{"compound": "an intermediate of the gas-phase ligand exchange TaH(CH3)3Cl + BH3 → TaH2(CH3)3 + BH2Cl", "system": "singlet, with both the old and the new bonds", "method": "ωB97X-D3(BJ)", "boron–chlorine distance for the bond that the reaction forms [Å]": 1.89, "Mayer bond order (MBO) of the B–Cl bond created during the reaction": 0.87}